crystal  case  functional  remark  result
gas-phase reaction Mo(CO)5(OH2) → Mo(CO)5 + H2O  -  CCSD(T)//PBE0-D3(BJ)  -  bond dissociation enthalpy at 298 K 76.6 kJ/mol
the gas-phase reaction YCl2(OEt) → YCl2 + OEt  -  ωB97M(2)//PBE0-D3(BJ)  not checked against measurements  bond dissociation enthalpy at 298 K 487.6 kJ/mol
gas-phase reaction HfCl3(acac) → HfCl2(acac) + Cl  acac: acetylacetonato  ωB97M-V//PBE0-D3(BJ)  not checked against measurements  bond dissociation enthalpy at 298 K 431.8 kJ/mol; Gibbs energy of reaction at 298 K and 1 bar 395 kJ/mol; Gibbs energy of reaction at 500 K and 1 bar 369 kJ/mol; Gibbs energy of reaction at 700 K and 1 bar 342 kJ/mol
gas-phase reaction In(acnac)3 → In(acnac)2 + acnac  acnac: 4-methylamino-3-penten-2-onato  PBE0-D3(BJ)  not checked against measurements  bond dissociation enthalpy at 298 K 344.6 kJ/mol; reaction entropy at 298 K and 1 bar 240 J/(mol K)
gas-phase reaction TiCl3(NH2) → TiCl3 + NH2  -  ωB97M-V//PBE0-D3(BJ)  not checked against measurements  bond dissociation enthalpy at 298 K 312.5 kJ/mol; Gibbs energy of reaction at 298 K and 1 bar 270 kJ/mol; Gibbs energy of reaction at 500 K and 1 bar 241 kJ/mol; Gibbs energy of reaction at 700 K and 1 bar 213 kJ/mol
gas-phase reaction Ti(vinyl)(NMe2)3 → Ti(NMe2)3 + vinyl  -  PBE0-D3(BJ)  not checked against measurements  bond dissociation enthalpy at 298 K 299.7 kJ/mol; reaction entropy at 298 K and 1 bar 172 J/(mol K)
gas-phase reaction Zr(NMe2)4(PH3) → Zr(NMe2)4 + PH3  -  PBE0-D3(BJ)  not checked against measurements  bond dissociation enthalpy at 298 K 21.4 kJ/mol; reaction entropy at 298 K and 1 bar 147 J/(mol K)
gas-phase reaction SiCl3(NCO) → SiCl3 + NCO  -  CCSD(T)//PBE0-D3(BJ)  not checked against measurements  bond dissociation enthalpy at 298 K 493.8 kJ/mol
gas-phase reaction YCp2(NHMe) → YCp2 + NHMe  -  CCSD(T)//PBE0-D3(BJ)  not checked against measurements; the program warned about an electronic state  bond dissociation enthalpy at 298 K 391.8 kJ/mol
the gas-phase reaction Ga(allyl)3 → Ga(allyl)2 + allyl  -  ωB97M-V//PBE0-D3(BJ)  not checked against measurements  bond dissociation enthalpy at 298 K 239.7 kJ/mol; Gibbs energy of reaction at 298 K and 1 bar 188 kJ/mol; Gibbs energy of reaction at 500 K and 1 bar 150 kJ/mol; Gibbs energy of reaction at 700 K and 1 bar 114 kJ/mol
gas-phase reaction BMe2(tBu) → BMe2 + tBu  -  ωB97M(2)//PBE0-D3(BJ)  not checked against measurements  bond dissociation enthalpy at 298 K 397.4 kJ/mol
gas-phase reaction ZnMe(OSiH3) → ZnMe + OSiH3  -  PBE0-D3(BJ)  not checked against measurements  bond dissociation enthalpy at 298 K 433.7 kJ/mol; reaction entropy at 298 K and 1 bar 137 J/(mol K)
gas-phase reaction CrI2 → CrI + I  -  CCSD(T)//PBE0-D3(BJ)  the program warned about an electronic state  bond dissociation enthalpy at 298 K 231.0 kJ/mol
gas-phase reaction Si(NC4H8)(OMe)3 → Si(OMe)3 + NC4H8  NC4H8: pyrrolidino  ωB97M-V//PBE0-D3(BJ)  not checked against measurements  bond dissociation enthalpy at 298 K 430.5 kJ/mol; Gibbs energy of reaction at 298 K and 1 bar 373 kJ/mol; Gibbs energy of reaction at 500 K and 1 bar 332 kJ/mol; Gibbs energy of reaction at 700 K and 1 bar 291 kJ/mol
gas-phase reaction TiBr(NMe2)3 → TiBr(NMe2)2 + NMe2  -  PBE0-D3(BJ)  not checked against measurements  bond dissociation enthalpy at 298 K 317.0 kJ/mol; reaction entropy at 298 K and 1 bar 212 J/(mol K)
the gas-phase reaction FeCl3 → FeCl2 + Cl  -  ωB97M-V//PBE0-D3(BJ) in PySCF  unsure, as CCSD(T) disagrees  bond dissociation enthalpy at 298 K 196.2 kJ/mol
gas-phase reaction BCl(OH)2 → B(OH)2 + Cl  -  ωB97M-V//PBE0-D3(BJ)  not checked against measurements  bond dissociation enthalpy at 298 K 516.4 kJ/mol; Gibbs energy of reaction at 298 K and 1 bar 476 kJ/mol; Gibbs energy of reaction at 500 K and 1 bar 448 kJ/mol; Gibbs energy of reaction at 700 K and 1 bar 420 kJ/mol
gas-phase reaction AlCl(OiPr)2 → Al(OiPr)2 + Cl  -  ωB97M(2)//PBE0-D3(BJ)  not checked against measurements  bond dissociation enthalpy at 298 K 495.7 kJ/mol
gas-phase reaction Lu(NH2)3 → Lu(NH2)2 + NH2  -  CCSD(T)//PBE0-D3(BJ)  not checked against measurements  bond dissociation enthalpy at 298 K 400.5 kJ/mol
gas-phase reaction BCl2(NEtMe) → BCl2 + NEtMe  -  r2SCAN-D4//PBE0-D3(BJ)  not checked against measurements  bond dissociation enthalpy at 298 K 480.8 kJ/mol
gas-phase reaction TiMe3 → TiMe2 + Me  -  ωB97M-V//PBE0-D3(BJ)  -  bond dissociation enthalpy at 298 K 266.3 kJ/mol; Gibbs energy of reaction at 298 K and 1 bar 224 kJ/mol; Gibbs energy of reaction at 500 K and 1 bar 194 kJ/mol; Gibbs energy of reaction at 700 K and 1 bar 163 kJ/mol
the gas-phase reaction Rh(allyl)(C2H4)2 → Rh(allyl)(C2H4) + C2H4  -  CCSD(T)//PBE0-D3(BJ)  not checked against measurements  bond dissociation enthalpy at 298 K 129.9 kJ/mol
gas-phase reaction BH3(OMe2) → BH3 + Me2O  -  r2SCAN-D4//PBE0-D3(BJ)  this method missed its lab check  bond dissociation enthalpy at 298 K 85.6 kJ/mol
gas-phase reaction Mo(CO)5(py) → Mo(CO)5 + pyridine  py: pyridine  PBE0-D3(BJ)  this method missed its lab check  bond dissociation enthalpy at 298 K 137.3 kJ/mol; reaction entropy at 298 K and 1 bar 168 J/(mol K)